{"compound": "Ti3GeC2", "space_group": "P63/mmc", "system": "neutral Ti vacancy, site 4f at 1/3 2/3 0.13, Ti-rich", "method": "r2SCAN", "unrelaxed formation energy E_f [eV]": 5.20, "change in total magnetic moment [μB]": 0.0}